Formula  Space group  Functional  Remark  Result
In3Ga2N5  R-3m  mBJ  -  theoretical band gap E_g 1.31 eV
LiGa2  No. 191  PET-MAD-S 1.6 (machine-learned potential)  -  volume 16.7 A^3/atom
Zr5C2N3  R-3m  PET-OMat-S (machine-learned potential)  without LO-TO splitting  highest optical phonon frequency at Γ 584 1/cm
CuAu-ordered Ga0.5Al0.5As  -  DFT-PBE  -  transverse elastic wave velocity in the polycrystal 3.052 km s⁻¹; θ_D from the mean sound velocity 351.0 K